Calculations on Nb$_4$CrSi$_3$ (I4/mcm, No. 140) with r²SCAN yield a bulk modulus of 188 GPa.
Calculations on LaY$_2$Ni$_4$Ga$_2$ (C2/m, No. 12) with r²SCAN yield a bulk modulus of 99 GPa.
Calculations on K$_3$HS$_2$O$_8$ (C2/c, No. 15) with r²SCAN yield a bulk modulus of 29 GPa.
Calculations on Fe$_2$PdPt (P4/mmm, No. 123) with r²SCAN yield a bulk modulus of 199 GPa.
With r²SCAN, we obtain for Y3CuAg2 (P4/mmm) a bulk modulus of 73 GPa.
Calculations on orthorhombic Ru2CeCP (Cmcm) with r²SCAN yield a bulk modulus of 189 GPa.
Calculations on Sr$_2$IrPtIn$_4$ (Amm2, No. 38) with r²SCAN yield a bulk modulus of 60 GPa.
Calculations on GdH$_2$Br (R$\bar{3}$m, No. 166) with r2SCAN+rVV10 yield a bulk modulus of 39 GPa.